Computed values

r2SCAN run on Ti2C (space group P42/mnm) finished: theoretical density = 4.54 g cm⁻³, cohesive energy (E_coh) = 6.39 eV per atom, total DOS at the Fermi energy = 0.624 per eV per atom
HSE06, with r2SCAN's spin-orbit correction run on K3LaBi2Se6 (space group C2/m), light: 520, lifetime: 1, gap: HSE06, bands: semilocal finished: calculated absorber band gap in the cell = 2.07 eV
r2SCAN+U run on Fe6 Ni3 O15 Te1 (space group R3) finished: highest magnetic moment on any atom = 3.91 μB, net magnetization = 0.09 T, lowest energy among non-FM spin configurations, referenced to FM = -170 meV per magnetic atom
r2SCAN run on Cu8 Mg3 O16 (space group P4̄) (remark: the magnetic order is undecided) finished: highest magnetic moment on any atom = 0.21 μB, net magnetization = 0.08 T, Fermi-level spin polarization magnitude = 100 %, lowest energy among non-FM spin configurations, referenced to FM = 2 meV per magnetic atom
r2SCAN run on Sc11Ag15Ge21 (space group Pmm2), no spin finished: volume = 19 Å^3/atom
r2SCAN run on Ge1 S2 (space group P3₁21) finished: G-modulus = 17 GPa, Young modulus = 43 GPa; vs experiment: Ge1 S2 (amorphous): shear modulus = 6.06 GPa (glass, listed for glass transition range), Young's modulus = 20 GPa
r2SCAN+rVV10 run on Ni1 S5 Si2 (space group Pnma) finished: net magnetization = 0.0 μB per atom
r2SCAN run on Ge1 Sc1 W2 (space group I4₁/amd) finished: formation energy from the elements = -0.2 eV per atom
r2SCAN+rVV10 run on BaZrSeS2 (space group Pnma) finished: theoretical density = 4.90 g cm⁻³, E_compound − E_competing phases = 3 meV atom⁻¹, cohesive energy (E_coh) = 5.51 eV per atom
r2SCAN+rVV10 run on Sb2 Se5 W1 (space group P1) finished: formation energy from the elements = -0.4 eV per atom
r2SCAN+U run on Ge1 Ni1 O5 Ru1 (space group Cc) finished: net magnetization = 0.0 μB per atom
r2SCAN+U run on α-MnTe₂O₅ finished: highest magnetic moment on any atom = 4.38 μB, net magnetization = 0.00 T, lowest energy among non-FM spin configurations, referenced to FM = -4 meV per magnetic atom
r2SCAN run on Au1 Cs5 Sn4 (space group I4̄), (1 0 0) face (remark: perhaps lowered by a distortion) finished: surface formation energy = 0.2 J m⁻²
r2SCAN run on B4 Ru1 Zr3 (space group Pmmm) (remark: the magnetic order is undecided) finished: highest magnetic moment on any atom = 0.12 μB, net magnetization = 0.01 T, Fermi-level spin polarization magnitude = 16 %, lowest energy among non-FM spin configurations, referenced to FM = 0.0 meV per magnetic atom
r2SCAN+rVV10 run on Al1 Cu5 O3 S1 (space group P4mm) finished: formation energy from the elements = -0.8 eV per atom
r2SCAN+rVV10 run on Au2 Sb1 V1 (space group P1̄) finished: formation energy from the elements = -0.1 eV per atom
r2SCAN+U run on Li7Mn20O40 (space group Cm) (remark: the magnetic order is undecided) finished: net magnetization = 0.9 μB per atom
r2SCAN+U run on Ca1 Cu3 O12 Tc4 (space group Im3̄) finished: volume = 11 Å^3/atom
r2SCAN run on Fe3 Sc2 Si3 (space group Cmmm) finished: theoretical density = 4.79 g cm⁻³, E_compound − E_competing phases = 40 meV atom⁻¹, cohesive energy (E_coh) = 5.05 eV per atom, total DOS at the Fermi energy = 0.46 per eV per atom
r2SCAN run on C39 Ti24 W32 (space group R3̄m) finished: theoretical density = 11.59 g cm⁻³, E_compound − E_competing phases = 12 meV atom⁻¹, cohesive energy (E_coh) = 7.56 eV per atom, total DOS at the Fermi energy = 0.28 per eV per atom
r2SCAN+D4 run on Ga1 Po2 Sb1 (space group R3̄m), (112̄6) face finished: work function Φ = 4.0 eV
r2SCAN+U+rVV10 run on Br2 Mn1 (space group P3̄m1) finished: volume = 27 Å^3/atom
r2SCAN+rVV10 run on O6 Ru1 Y2 (space group C2/c) finished: net magnetization = 0.0 μB per atom
r2SCAN run on Fe3 Hf1 Nb1 Rh1 (space group P6₃mc) finished: formation energy from the elements = -0.2 eV per atom